DFT results

bare TiN(100), MoCl5 adsorbed, 1.16 nm² cell | rev-vdW-DF2//r2SCAN+rVV10 (remark: not checked against measurements) | molecular adsorption energy (negative if bound) -5.69 eV
pristine W(110), MoO2Cl2 adsorbed on a full inhibitor layer of dichlorodimethylsilane (bound by SiMe2Cl2 → SiC2H6* + 2 Cl*; 2.0 per nm²), less one molecule per cell,, 1.48 nm² cell | optB88-vdW//r2SCAN+rVV10 (remark: not checked against measurements) | molecular adsorption energy (negative if bound) -4.39 eV
OH-covered wurtzite CoO(0001) (5.7 bridging OH/nm²) as a model for the native oxide on Co, HfCl4 adsorbed on a full inhibitor layer of butanethiol (bound by BuSH + OH* → C4H9S* + H2O; 5.7 per nm²), 1.40 nm² cell | HSE06-D3(BJ)//r2SCAN+rVV10 (remark: not checked against measurements) | molecular adsorption energy (negative if bound) -0.37 eV
pristine Mo(110), MoCl5 adsorbed on a full inhibitor layer of hexanethiol (bound by HexSH → C6H13* + S* + ½ H2; 2.6 per nm²), less one molecule per cell,, 1.54 nm² cell | r2SCAN+rVV10 (remark: not checked against measurements) | molecular adsorption energy (negative if bound) -6.31 eV
pristine Cu(111), tetrakis(ethylmethylamido)hafnium adsorbed on a full inhibitor layer of acetylacetone (enol) (bound by Hacac → C5H7O2* + ½ H2; 2.7 per nm²), 1.48 nm² cell | rev-vdW-DF2//r2SCAN+rVV10 (remark: not checked against measurements; the inhibitors move aside, over an unknown barrier) | molecular adsorption energy (negative if bound) -0.91 eV
a-SiO$_2$ (4.1 OH/nm²), HfCl4 adsorbed on a full inhibitor layer of pivalic acid (bound by tBuCOOH + OH* → C5H9O2* + H2O; 2.8 per nm²), less one molecule per cell,, 1.45 nm² cell | r2SCAN+rVV10 (remark: not checked against measurements; one patch of a glass that a learned potential made; the slab has a lower form) | molecular adsorption energy (negative if bound) -1.19 eV
amorphous TiO$_2$ substrate (OH density 4.1/nm²) after the Ru(EtCp)2 precursor chemisorbs on O-H* and loses one ligand as EtCpH to leave O-Ru(EtCp)*, H2 adsorbed, 1.46 nm² cell | HSE06-D3(BJ)//r2SCAN+rVV10 (remark: not checked against measurements; includes a rearrangement of the surface; one patch of a glass that a learned potential made; the adsorbed molecule has a nearly broken bond) | molecular adsorption energy (negative if bound) -0.43 eV
Si(100)-(2×1), with one Cl on each dimer atom, methylsilane adsorbed, 1.18 nm² cell | rev-vdW-DF2//r2SCAN+rVV10 (remark: not checked against measurements) | molecular adsorption energy (negative if bound) -0.18 eV
a-HfO$_2$ (6.7 OH/nm²), methoxo(methyl)bis(methylcyclopentadienyl)hafnium adsorbed on a full inhibitor layer of acetylacetone (enol) (bound by Hacac + OH* → C5H7O2* + H2O; 3.3 per nm²), 1.19 nm² cell | rev-vdW-DF2//r2SCAN+rVV10 (remark: not checked against measurements; one patch of a glass that a learned potential made) | molecular adsorption energy (negative if bound) -0.67 eV
pristine Ru(0001), RuO4 adsorbed on a full inhibitor layer of 2,2,6,6-tetramethyl-3,5-heptanedione (enol) (bound by Hthd → C11H19O2* + ½ H2; 1.9 per nm²), less one molecule per cell,, 1.57 nm² cell | r2SCAN+rVV10 (remark: not checked against measurements; the adsorbed precursor has a lower state, perhaps behind a barrier) | molecular adsorption energy (negative if bound) -4.92 eV
β-Si3N4(0001) with 6.0 OH and 6.0 NH per nm², tricarbonyl(trimethylenemethane)ruthenium adsorbed on a full inhibitor layer of bis(dimethylamino)dimethylsilane (bound by SiMe2(NMe2)2 + H* → SiC4H12N* + C2H7N; 2.0 per nm²), 1.50 nm² cell | rev-vdW-DF2//r2SCAN+rVV10 (remark: not checked against measurements; the slab has a lower form) | molecular adsorption energy (negative if bound) -0.35 eV
amorphous Al2O3 with 7.2 OH per nm², MoCl5 adsorbed on a full inhibitor layer of benzenethiol (bound by PhSH + OH* → C6H5S* + H2O; 2.7 per nm²), less one molecule per cell,, 1.11 nm² cell | optB88-vdW//r2SCAN+rVV10 (remark: not checked against measurements; one patch of a glass that a learned potential made; the slab has a lower form) | molecular adsorption energy (negative if bound) -1.83 eV